Computed values

## amorphous InGaZnO4 (cooled at 270 K/ps), O atom (bonded to 1 Ga and 2 Zn; 3.31 Å from the defect) at an O vacancy (charge +2; the missing O was bonded to 1 Ga and 2 Zn; nearest metals Ga at 2.0 Å, Ga at 3.0 Å, Zn at 3.0 Å, Zn at 3.0 Å and Ga at 3.1 Å)
r²SCAN results
remark: such values missed their lab check; a learned potential made the glass; includes a lasting rearrangement of the glass
oxygen-17 quadrupolar coupling C_Q: 5.80 MHz
quadrupole asymmetry parameter η: 0.39